First-principles data

Q: What does r2SCAN meta-GGA give for InAlN2 (indium aluminum nitride) (space group I-42d, tetragonal)?
A: The frequency-pressure slope of the highest phonon mode is 6.6 cm-1/GPa, the mode Grüneisen parameter of the highest-frequency phonon is 1.62, the minimum phonon Gruneisen parameter with a low-frequency cutoff of 50 cm-1 is 0.1 and the bulk modulus is 174 GPa.

Q: What does r2SCAN meta-GGA give for Heusler Co2TiAl (space group Fm-3m)?
A: The frequency-pressure slope of the highest phonon mode is 3.2 cm-1/GPa, the mode Grüneisen parameter of the highest-frequency phonon is 1.56, the minimum phonon Gruneisen parameter with a low-frequency cutoff of 50 cm-1 is 1.52 and the bulk modulus is 173 GPa.

Q: What does r2SCAN meta-GGA give for Zn3InAlO6 (zinc indium aluminum oxide) (space group R3m, rhombohedral)?
A: The frequency-pressure slope of the highest phonon mode is 4.4 cm-1/GPa, the mode Grüneisen parameter of the highest-frequency phonon is 1.09, the minimum phonon Gruneisen parameter with a low-frequency cutoff of 50 cm-1 is -2.2 and the bulk modulus is 171 GPa.

Q: What does r2SCAN+rVV10 give for Ba2Bi3 intermetallic (space group Immm, orthorhombic)?
A: The frequency-pressure slope of the highest phonon mode is 6.2 cm-1/GPa, the mode Grüneisen parameter of the highest-frequency phonon is 2.10, the minimum phonon Gruneisen parameter with a low-frequency cutoff of 50 cm-1 is 1.1 and the bulk modulus is 37 GPa.

Measurements on Ca3Al2Si3O12 (Ia-3d) find a bulk modulus of 169 GPa (garnet, 298 K, adiabatic).
Task: estimate the r2SCAN meta-GGA result for Ca3Al2Si3O12 (space group Ia-3d).
Answer: frequency-pressure slope of the highest phonon mode 4.8 cm-1/GPa, mode Grüneisen parameter of the highest-frequency phonon 0.81, minimum phonon Gruneisen parameter with a low-frequency cutoff of 50 cm-1 0.49 and bulk modulus 171 GPa

Task: estimate the r2SCAN+U result for Gd2W2O7 (gadolinium tungsten oxide) (space group I41/a, tetragonal).
Answer: frequency-pressure slope of the highest phonon mode 4.3 cm-1/GPa, mode Grüneisen parameter of the highest-frequency phonon 1.14, minimum phonon Gruneisen parameter with a low-frequency cutoff of 50 cm-1 0.73 and bulk modulus 199 GPa

Q: What does r2SCAN+U+rVV10 give for Rb3Mo2Br9 (rubidium molybdenum bromide) (space group P63/mmc, hexagonal)?
A: The frequency-pressure slope of the highest phonon mode is 7.4 cm-1/GPa, the mode Grüneisen parameter of the highest-frequency phonon is 0.48, the minimum phonon Gruneisen parameter with a low-frequency cutoff of 50 cm-1 is 0.3 and the bulk modulus is 16 GPa.

Q: What does r2SCAN meta-GGA give for Y6WO12 (yttrium tungsten oxide) (space group R-3, rhombohedral)?
A: The frequency-pressure slope of the highest phonon mode is 4.6 cm-1/GPa, the mode Grüneisen parameter of the highest-frequency phonon is 0.89, the minimum phonon Gruneisen parameter with a low-frequency cutoff of 50 cm-1 is 0.77 and the bulk modulus is 156 GPa.

Task: estimate the r2SCAN meta-GGA result for Ta4C3N (space group Pm-3m, cubic).
Answer: frequency-pressure slope of the highest phonon mode 2.9 cm-1/GPa, mode Grüneisen parameter of the highest-frequency phonon 1.62, minimum phonon Gruneisen parameter with a low-frequency cutoff of 50 cm-1 1.3 and bulk modulus 342 GPa

Q: What does r2SCAN meta-GGA give for HfSn intermetallic (space group P213, cubic)?
A: The frequency-pressure slope of the highest phonon mode is 2.8 cm-1/GPa, the mode Grüneisen parameter of the highest-frequency phonon is 1.61, the minimum phonon Gruneisen parameter with a low-frequency cutoff of 50 cm-1 is 0.7 and the bulk modulus is 109 GPa.

Task: estimate the r2SCAN meta-GGA result for Sc5SeS4 (space group R-3m, rhombohedral).
Answer: frequency-pressure slope of the highest phonon mode 5.3 cm-1/GPa, mode Grüneisen parameter of the highest-frequency phonon 1.64, minimum phonon Gruneisen parameter with a low-frequency cutoff of 50 cm-1 1.4 and bulk modulus 102 GPa

Task: estimate the r2SCAN meta-GGA result for Y2ZnO4 (yttrium zinc oxide) (space group C2/m, monoclinic).
Answer: frequency-pressure slope of the highest phonon mode 5.8 cm-1/GPa, mode Grüneisen parameter of the highest-frequency phonon 1.02, minimum phonon Gruneisen parameter with a low-frequency cutoff of 50 cm-1 -0.2 and bulk modulus 123 GPa

Task: estimate the r2SCAN+rVV10 result for NiAs-type MgTe (space group P63/mmc).
Answer: frequency-pressure slope of the highest phonon mode 6.1 cm-1/GPa, mode Grüneisen parameter of the highest-frequency phonon 1.02, minimum phonon Gruneisen parameter with a low-frequency cutoff of 50 cm-1 1.02 and bulk modulus 52 GPa

Task: estimate the r2SCAN+U+rVV10 result for Cr(SO4)2 (space group C2/m, monoclinic) (remark: In frozen waves, with the same functional and other k-points, the mode nearest to the one at 76 cm⁻¹ lies at 92, so that frequency is doubtful; In frozen waves, with the same functional and other k-points, the mode nearest to the one at 1591 cm⁻¹ lies at 1324, so that frequency is doubtful).
Answer: frequency-pressure slope of the highest phonon mode 174.9 cm-1/GPa, mode Grüneisen parameter of the highest-frequency phonon 1.96, minimum phonon Gruneisen parameter with a low-frequency cutoff of 50 cm-1 0.04 and bulk modulus 18 GPa

Task: estimate the r2SCAN meta-GGA result for MnCoSb (manganese cobalt antimonide) (space group Fm-3m, cubic).
Answer: frequency-pressure slope of the highest phonon mode 4.7 cm-1/GPa, mode Grüneisen parameter of the highest-frequency phonon 1.69, minimum phonon Gruneisen parameter with a low-frequency cutoff of 50 cm-1 0.4 and bulk modulus 100 GPa

Task: estimate the r2SCAN meta-GGA result for orthorhombic La2Ti2O7 (space group Cmc21, orthorhombic).
Answer: frequency-pressure slope of the highest phonon mode 0.4 cm-1/GPa, mode Grüneisen parameter of the highest-frequency phonon 0.06 and bulk modulus 133 GPa